Simulation summary

An O atom (bonded to 1 In, 1 Ga and 2 Zn at 1.96 to 2.19 Å) in InGaZnO4 in a low-density amorphous state at 5.24 g/cm³ (defect-free, quenched sample 6) was studied in r2SCAN with semicore states (remark: such values missed their lab check; a learned potential made the glass), where its ¹⁷O QCC (C_Q) equals -1.57 MHz.